* monolayer α-In₂Se₃-type Al₂S₂Se whose planes run S, Al, Se, Al, S from the bottom, relaxed from a polar start, tetrahedral metal below and octahedral metal above: PBEsol (remark: not checked against measurements; another form is lower than the polar one) absolute VBM position (referenced to the vacuum above) -6.607 eV, EC − E_vac,top -5.266 eV
* decomposition of SiBr₂CH₃* into SiBrCH₃* and Br* over Si/Ti-terminated TiSi₂(131) in the C54 phase (lattice constants ordered a < b < c): optB88-vdW//rev-vdW-DF2 (remark: not checked against measurements) reaction energy with each species adsorbed separately -0.37 eV
* a Si vacancy near the interface of SiO2 on Si0.75Ge0.25(110) strained to Si, 6.5 Å into the Si0.75Ge0.25 from interface 2, at a site bonded to 2 Ge + 2 Si: HSE06 (remark: one site in one model; one charge is only metastable; this method missed its lab check) vertical trap level above EV of Si₀.₇₅Ge₀.₂₅, charge state +1 → 0 0.14 eV, lattice relaxation energy following the vertical +1 → 0 transition 0.41 eV, mass-weighted distortion ΔQ (+1/0) 7.9 amu^½ Å
* HfZrO4 [Pc], Mg on Hf's site next to interstitial H, polar orthorhombic phase, Hf and Zr in alternate (001) planes, charge 0, spin 1/2, about C1 symmetry, nucleus: O with 2 Zr at 2.05 to 2.14 Å and 1 Hf at 2.15 Å, 2.78 Å from the atom with the most spin: HSE06 (remark: this charge is never the stable one) smallest-magnitude principal value of the ¹⁷O hyperfine tensor -1.15 MHz, ¹⁷O principal hyperfine coupling constant (middle by magnitude) -1.25 MHz, oxygen-17 hyperfine interaction tensor eigenvalue farthest from zero -13.8 MHz, A_iso^core(¹⁷O) 3.29 MHz
* reactant complex of the gas-phase protolysis NbH3Cp2 + HCOOH → NbH3(HCOO)Cp + CpH, S = 0: ωB97M-V//ωB97X-D3(BJ) (remark: not checked against measurements) ΔH_298 with respect to the isolated reactants -36.4 kJ mol⁻¹
* amorphous Ga-Zn mixed oxide with a molar Ga-to-Zn ratio of 1:1, Ga atom (bonded to 4 O; 2.44 Å from the defect) at an O vacancy (charge +2; the missing O was bonded to 2 Ga and 1 Zn; nearest metals Ga at 2.0 Å, Ga at 2.4 Å, Zn at 2.7 Å, Ga at 3.5 Å and Ga at 3.7 Å): LAK on r2SCAN geometries (remark: such values missed their lab check; a learned potential made the glass) ⁷¹Ga quadrupole coupling C_Q (eQV_zz/h) -12.2 MHz
* wurtzite GaN [P63mc], F on N's site next to Mg on Ga's site, charge -1: r2SCAN Bader effective charge of an individual N atom at a distance of 3.5 Å from the defect center -1.62 e, Bader effective charge of an individual Ga atom at a distance of 3.6 Å from the defect center 1.61 e, Bader effective charge of an individual N atom at a distance of 3.7 Å from the defect center -1.62 e, Bader effective charge of an individual Ga atom at a distance of 4.1 Å from the defect center 1.61 e, Bader effective charge of an individual N atom at a distance of 4.1 Å from the defect center -1.62 e, Bader effective charge of an individual Ga atom at a distance of 4.2 Å from the defect center 1.61 e
* reaction Sc(Me-amd)3(g) + 1/3 Si3H8(g) → ScSi(s) + 3 C2H4(g) + 6 HCN(g) + 35/6 H2(g), Me-amd: N,N'-dimethylacetamidinate: ωB97M(2) with measured sublimation enthalpies and rev-vdW-DF2's formation energy of the solid (remark: the same calculation in ωB97M-V missed its lab check) ΔHr at 298 K 11.77 eV
* Ga₂O₃ with an amorphous structure, O atom (bonded to 3 Ga; 2.63 Å from the defect) at an O vacancy (charge +2; the missing O was bonded to 3 Ga; nearest metals Ga at 2.3 Å, Ga at 2.3 Å, Ga at 2.5 Å, Ga at 3.1 Å and Ga at 3.1 Å): LAK on r2SCAN geometries (remark: such values missed their lab check; a learned potential made the glass) C_Q(¹⁷O) 5.21 MHz
* alpha-Al₂O₃ [R-3c], vanadium dopant on an Al site, charge 0, spin 1, about C3 symmetry, nucleus: Al with 6 O at 1.84 to 1.98 Å, 3.24 Å from the atom with the most spin, mean of 3 alike: HSE06 e²qQ/h of ²⁷Al 2.36 MHz, EFG asymmetry (Vxx − Vyy)/Vzz 0.71, atomic spin population (Voronoi partitioning) 0.002 electrons, s-orbital spin population in the atom's PAW sphere 0.001 electrons, spin-up minus spin-down p occupation in the atom's PAW sphere 0.001 electrons, atomic d spin population ρd (PAW sphere) 0.001 electrons
* non-crystalline In–Ga–Zn oxide with [In]:[Ga]:[Zn] = 2:3:1, O atom (bonded to 3 In and 1 Zn; 2.43 Å from the defect) at interstitial H (charge -1; as H on metal; nearest metals Zn at 1.7 Å, Ga at 2.0 Å, In at 2.2 Å, In at 2.3 Å and Zn at 2.9 Å): HSE06 on r2SCAN geometries (remark: such values missed their lab check; a learned potential made the glass; usually not the lowest form at this charge) C_Q(¹⁷O) -2.28 MHz
* NiSi [Pnma], P migration by the interstitial mechanism, at rest P takes a site of Si and pushes that atom out, in the fastest direction, along [010], under 1 bar of P2, as if the solution stayed dilute and no compound formed: r2SCAN+rVV10 + harmonic transition-state theory on rescaled r2SCAN geometries and vibrations (remark: not checked against measurements; the lowest interstitial has a host atom off its site, which may take a high barrier to reach; in the undisturbed crystal it would dissolve less, bind to vacancies much more strongly and perhaps move faster; one saddle of the network is mostly a move of host atoms, with an assumed prefactor; reaching this path from the most stable site may cost more) log10 permeability in atoms/(m·s) at 100 °C -27.5, log10 permeability in atoms/(m·s) at 400 °C -7.7, log10 permeability in atoms/(m·s) at 800 °C 1.7